ZnCu2GeTe2S2 (C2, monoclinic), (100) surface
functional: HSE06, as a correction to r²SCAN+rVV10
remark: about 0.5 eV more on a face of like energy
ionisation energy by HSE06: 5.01 eV
electron affinity by HSE06 at the most stable face: 3.95 eV

CoY3O6 (Cmc21, orthorhombic), (110) surface
functional: HSE06, as a correction to r²SCAN+rVV10
ionisation energy by HSE06: 5.94 eV
electron affinity by HSE06: 2.63 eV

inverse spinel nickel gallate (Imma, orthorhombic), (001) surface
functional: HSE06, as a correction to r²SCAN+U+rVV10
remark: about 2.3 eV less on a face of like energy
ionisation energy by HSE06: 9.08 eV
electron affinity by HSE06 at the most stable face: 5.92 eV

stannite-type ZnCu2SiTe4, (001) surface
functional: HSE06, as a correction to r²SCAN+rVV10
remark: about 0.3 eV more on a face of like energy
ionisation energy by HSE06: 4.78 eV
electron affinity by HSE06 at the most stable face: 3.75 eV

AlLiNa2P2 (Cmce, orthorhombic), (010) surface
functional: HSE06, as a correction to r²SCAN+rVV10
ionisation energy by HSE06: 3.10 eV
electron affinity by HSE06 at the most stable face: 0.50 eV

Ra3Y4O9 (R-3), (01-12) surface
functional: HSE06, as a correction to r²SCAN+rVV10
remark: the crystal distorts in a learned potential
ionisation energy by HSE06: 4.90 eV
electron affinity by HSE06: 0.26 eV

ZnAg2GeTe3S (Cm, monoclinic), (130) surface, against: water
functional: HSE06, as a correction to r²SCAN+rVV10
ionisation energy by HSE06: 4.97 eV
electron affinity by HSE06: 4.37 eV

HoVO3 (Pnma), (121) surface
functional: HSE06, as a correction to r²SCAN+rVV10
remark: 4f levels left out
ionisation energy by HSE06: 5.24 eV
electron affinity by HSE06: 2.88 eV

PdK2F5 (Cmcm, orthorhombic), (110) surface
functional: HSE06, as a correction to r²SCAN+rVV10
remark: about 2.1 eV more on a face of like energy
ionisation energy by HSE06: 5.30 eV
electron affinity by HSE06 at the most stable face: 2.34 eV

GaMnCuS3 (C2221, orthorhombic), (101) surface, against: InP
functional: HSE06, as a correction to r²SCAN+rVV10
ionisation energy by HSE06: 6.27 eV
electron affinity by HSE06: 3.64 eV

MgCdZn2S4 (I-42m), (110) surface
functional: HSE06, as a correction to r²SCAN+rVV10
remark: from the mean of two faces 0.5 eV apart
ionisation energy by HSE06: 6.86 eV
electron affinity by HSE06 at the most stable face: 3.60 eV

layered lithium chromium oxide, (0001) surface
functional: HSE06, as a correction to r²SCAN+rVV10
remark: about 2.1 eV more on a face of like energy
ionisation energy by HSE06: 3.54 eV
electron affinity by HSE06 at the most stable face: -1.45 eV

delafossite CuAlO2 (R-3m), (01-12) surface
functional: HSE06, as a correction to r²SCAN+rVV10
ionisation energy by HSE06: 5.75 eV
electron affinity by HSE06 at the most stable face: 2.23 eV

MnReF6 (R-3), (01-12) surface
functional: HSE06, as a correction to r²SCAN+rVV10
ionisation energy by HSE06: 8.19 eV
electron affinity by HSE06 at the most stable face: 4.13 eV

ZnMg2S3 (Cc, monoclinic), (010) surface, atoms: as cut, against: GaAs
functional: HSE06, as a correction to r²SCAN+rVV10
ionisation energy by HSE06: 6.18 eV
electron affinity by HSE06: 2.02 eV

BaTaO2N (barium tantalum oxynitride) (P4/mmm, tetragonal), (201) surface
functional: HSE06, as a correction to r²SCAN+rVV10
ionisation energy by HSE06: 4.58 eV
electron affinity by HSE06 at the most stable face: 3.04 eV

ScY2N3 (P-3m1, trigonal), (10-12) surface, atoms: as cut
functional: HSE06, as a correction to r²SCAN
ionisation energy by HSE06: 3.95 eV
electron affinity by HSE06: 2.97 eV

Cd3HgSe4 (P-43m, cubic), (100) surface
functional: HSE06, as a correction to r²SCAN+rVV10
ionisation energy by HSE06: 5.89 eV
electron affinity by HSE06 at the most stable face: 4.82 eV

BiK3O3 (I-43m, cubic), (100) surface
functional: HSE06, as a correction to r²SCAN+rVV10
ionisation energy by HSE06: 4.23 eV
electron affinity by HSE06: 0.16 eV

mariinskite (beryllium chromite), (100) surface
functional: HSE06, as a correction to r²SCAN+rVV10
remark: about 1.5 eV more on a face of like energy
ionisation energy by HSE06: 5.54 eV
electron affinity by HSE06 at the most stable face: 0.93 eV

SrLaO4 (Cm, monoclinic), (11-1) surface
functional: HSE06, as a correction to r²SCAN+rVV10
ionisation energy by HSE06: 6.07 eV
electron affinity by HSE06 at the most stable face: 4.44 eV

GaMg2PN4 (Pc, monoclinic), (010) surface, against: CdTe
functional: HSE06, as a correction to r²SCAN+rVV10
ionisation energy by HSE06: 5.76 eV
electron affinity by HSE06: 0.88 eV

CuBe2GaS4 (I-4), (102) surface
functional: HSE06, as a correction to r²SCAN+rVV10
ionisation energy by HSE06: 6.45 eV
electron affinity by HSE06 at the most stable face: 3.05 eV

CuLaPbS3 (Pnma, orthorhombic), (001) surface
functional: HSE06, as a correction to r²SCAN+rVV10
remark: from the mean of two faces 0.3 eV apart
ionisation energy by HSE06: 5.55 eV
electron affinity by HSE06 at the most stable face: 3.22 eV